{"compound": "zinc-blende SiGe", "system": "mercury replacing silicon (Hg_Si), an ordered alloy, charge +1, spin 3/2, about Td symmetry, nucleus: Ge with 4 Si at 2.40 Å, 6.08 Å from the atom with the most spin, mean of 12 alike", "method": "HSE", "remark": "the ground state is unsure; probably depends on the cell's size; sensitive to the k-mesh", "net spin on the atom (in its Voronoi cell) [electrons]": 0.034, "net s spin on the atom (in its PAW sphere) [electrons]": 0.002, "net p spin on the atom (in its PAW sphere) [electrons]": 0.021, "net d spin on the atom (in its PAW sphere) [electrons]": 0.001}
{"compound": "interstitial H near the interface of HfO2 on In-terminated InP(001)", "system": "6.2 Å into the InP from interface 2, the lower cation-terminated (001) face of InP against HfO2, bonded to 1 P at charge +1, bonded to 1 In at charge -1", "method": "HSE", "remark": "one site in one model; its depth differs with its charge", "net spin moment (charge state -1) [μB]": 0.00, "length of the H atom's shortest bond, to In (charge state -1) [Å]": 2.121, "intrinsic atomic orbital (IAO) charge of the H atom (charge state -1) [e]": -0.26}
{"compound": "monoclinic ZrO2(-111) hydroxylated to 4.5 bridged OH groups/nm²", "system": "surface O atom (bonded to 2 Zr, and to Zr of the adsorbate; 0.4 Å below the adsorbate-free surface's top heavy atom) beside the adsorbed product of the step O-H* + O-Zr(NMe2)3* → (O)2Zr(NMe2)2* + HNMe2 (earlier: Zr(NMe2)4 binds at O-H and loses NMe2 as HNMe2), coverage 0.75 × 10¹⁴ cm⁻²", "method": "HSE06 ΔSCF on r2SCAN+rVV10 geometries", "remark": "its lab check passed, but had no case like this; the product may have lower forms", "core-level O 1s binding energy (from the vacuum level of the adsorbate-free surface, calibrated to one measured line) [eV]": 534.19, "core-level O 1s binding-energy shift (relative to the substrate's own line) [eV]": -0.44}
{"compound": "zircon-type ZrSiO4", "system": "phosphorus replacing silicon (P_Si), charge 0, spin 1/2, about Cs symmetry, nucleus: Zr with 8 O at 2.19 to 2.33 Å, with the most spin", "method": "HSE", "remark": "not checked against measurements; this charge is never the stable one", "quadrupole coupling eQVzz/h of ⁹¹Zr [MHz]": -55.5, "field-gradient asymmetry η": 0.37}
{"compound": "SiO2 on Si(001)", "system": "Si atom (bonded to 1 H at 1.45 Å and 3 O at 1.62 to 1.65 Å; bonded to the added H; 1.9 Å into the amorphous SiO2 from the interface) at a regular Si-Si bond with added 2 H (charge 0; 1.2 Å into the amorphous SiO2 from the interface) in a stack", "method": "PBEsol ΔSCF on HSE06 geometries", "remark": "atoms' shifts narrowly missed their lab check; one small model of the interface; the frozen core made Si's shifts 12% too large in test molecules", "core-level Si 2p binding-energy shift (relative to the same atom without the defect) [eV]": 0.35, "initial-state part of the Si 2p shift (relative to the same atom without the defect) [eV]": -0.26, "final-state (screening) part of the Si 2p shift (relative to the same atom without the defect) [eV]": 0.61}
{"compound": "the product complex of the gas-phase ligand exchange YCl3 + Al(N(CH3)2)3 → Y(N(CH3)2)Cl2 + Al(N(CH3)2)2Cl", "system": "singlet", "method": "PBE0-D3(BJ)//ωB97X-D3(BJ)", "remark": "not checked against measurements", "enthalpy at 298 K relative to the separated reactants [kJ/mol]": -233.4}
{"compound": "Nb_2 supported on non-terminated Ge(100) with a p(2×2) buckled-dimer structure", "system": "minimum-energy configuration found, non-reacted with the surface", "method": "r2SCAN+rVV10", "remark": "this method missed its lab check; may include a change of the surface itself; rests on an intact structure that is metastable against reacting with the surface", "binding energy per atom against isolated adatoms (positive if bound) [eV]": -0.27, "energy to detach one atom as an isolated adatom [eV]": -0.54, "energy per atom relative to the bulk metal [eV]": 1.32, "binding energy per atom against free atoms (positive if bound) [eV]": 5.44}
{"compound": "interstitial O near the interface of amorphous Al2O3 on amorphous InGa3Zn2O8", "system": "3.6 Å into the amorphous Al2O3 from interface 1, bonded to 1 Al + 1 O at charge +1, bonded to 4 Al at charge -2", "method": "r²SCAN", "remark": "one site in one model; shallow levels aren't counted", "stable charge with the Fermi level at the VBM of amorphous InGa3Zn2O8 [e]": 1, "stable charge with the Fermi level at the CBM of amorphous InGa3Zn2O8 [e]": -2}